| crystal | space group | case | theory | remark | surface formation energy [J/m2] |
|---|---|---|---|---|---|
| TiAl4 | Immm | (001) surface, 7.0 Å film | DFT (LDA) | doubtful: it includes the strain energy of another functional's geometry | 1.5 |
| NiPt(11$\bar{2}$0) surface | P$\bar{6}$m2, no. 187 | 6.7 Å film | vdW-DF-cx | doubtful: it includes the strain energy of another functional's geometry | 2.6 |